Calculated properties

Cu2ZnGeTe4 (I-42m) by DFT-HSE06 => net spin moment 0.00 Bohr magnetons per atom
Ga4HgSb4Te (Cm) by r2SCAN+rVV10 => net spin moment 0.00 Bohr magnetons per atom
AlBi7Ca12Ge12O48 (R-3) by r2SCANh => net spin moment 0.00 Bohr magnetons per atom
Pd2Se (Pnma) by r2SCAN+rVV10 => net spin moment 0.00 Bohr magnetons per atom
Ga9Ni2Ca3 (Immm) by DFT-r2SCAN => net spin moment 0.00 Bohr magnetons per atom
NdDy (R3m) by r2SCAN+rVV10 (remark: 4f moments left out) => net spin moment 0.02 Bohr magnetons per atom
Zn4MgTe5 (I-4) by DFT-HSE06 => net spin moment 0.00 Bohr magnetons per atom
MgSb2O6 (Pbcn) by DFT-r2SCAN => net spin moment 0.00 Bohr magnetons per atom
YCrB2O6 (R-3) by DFT-r2SCAN (remark: the magnetic order is undecided) => net spin moment 0.00 Bohr magnetons per atom
SnTaS2 (P63/mmc) by r2SCAN+rVV10 => net spin moment 0.00 Bohr magnetons per atom
Y31TcAg32 (Im-3m) by DFT-r2SCAN => net spin moment 0.00 Bohr magnetons per atom
Co5Ba5O14 (P-3m1) by r2SCAN+rVV10 (remark: the magnetic order is undecided) => net spin moment 0.46 Bohr magnetons per atom